Calculated properties

When Pca2₁ Hf0.5Zr0.5O2 with 3.12% Sr on cation sites, compensated by vacancies on 1.56% of O sites ((111) thin film, in-plane biaxial strain +2%, one Zr16Hf15SrO63 quasirandom supercell, homogeneous ferroelectric switching along the polar/spacer layer-exchange path) is calculated with r2SCAN+rVV10 (remark: this method missed its lab check; another path to the same state is lower; real films switch at far lower fields), the intrinsic coercive field from the path's steepest slope (forward) is 12.8 MV/cm and the intrinsic coercive field from the path's steepest slope (backward) is 12.1 MV/cm.
We ran DFT-LDA on polar orthorhombic (Pca21) ZrO2 with Ce on 12.5% of the cation sites ((111) film at 0% biaxial strain, one quasi-random Zr28Ce4O64 cell, uniform polarization reversal through the tetragonal structure) (remark: the same calculation in r2SCAN+rVV10 missed its lab check; real films switch at far lower fields) and found that its intrinsic coercive field from the path's steepest slope (forward) is 7.5 MV/cm and its intrinsic coercive field from the path's steepest slope (backward) is 7.2 MV/cm.
When polar orthorhombic (Pca21) ZrO2 with N on 3.12% of the anion sites and compensating vacancies on 1.56% of the O sites ((001) film at +2% biaxial strain, Zr32O61N2 cell, uniform polarization reversal with oxygen crossing the cation planes, through Pbcm) is calculated with r2SCAN+rVV10 (remark: this method missed its lab check; real films switch at far lower fields), the intrinsic coercive field from the path's steepest slope (forward) is 15.1 MV/cm and the intrinsic coercive field from the path's steepest slope (backward) is 14.1 MV/cm.
We ran r2SCAN+rVV10 on Y,V-codoped polar orthorhombic ZrO2 (Pca2₁) with 3.12% Y and 3.12% V on the cation sites (stress-free, one Zr30YVO64 SQS, homogeneous ferroelectric reversal along the tetragonal-mediated path) (remark: this method missed its lab check; real films switch at far lower fields) and found that its intrinsic coercive field from the path's steepest slope (forward) is 8.0 MV/cm and its intrinsic coercive field from the path's steepest slope (backward) is 7.9 MV/cm.